| formula | space group | case | functional | remark | result |
|---|---|---|---|---|---|
| Ag<sub>2</sub>CdGeTe<sub>3</sub>Se | No. 8 | antimony on the germanium site (SbGe) | r²SCAN+rVV10 with HSE06 band edges | - | unpaired electrons (charge +1) 0.00; unpaired electrons (charge 0) 1; unpaired electrons (charge -1) 0.00 |
| Ag<sub>3</sub>BiO<sub>3</sub> | No. 80 | antisite silver on the bismuth sublattice (AgBi), 8b position, fractional coordinates 0.1, 0.78, 0.63 | r²SCAN with HSE06 band edges | further charges may be stable | unpaired electrons (charge 0) 0.00; unpaired electrons (charge -1) 1; unpaired electrons (charge -2) 0.00 |
| Aurivillius-phase Bi<sub>2</sub>W<sub>2</sub>O<sub>9</sub> | No. 60 | interstitial hydrogen (H<sub>i</sub>) | r²SCAN with HSE06 band edges | - | unpaired electrons (charge +1) 0.00; unpaired electrons (charge 0) 1; unpaired electrons (charge -1) 0.00 |
| K4SnO4 | P-1 | Al on Sn's site | r²SCAN with HSE06 band edges | - | unpaired electrons (charge +1) 2; unpaired electrons (charge 0) 1; unpaired electrons (charge -1) 0.00 |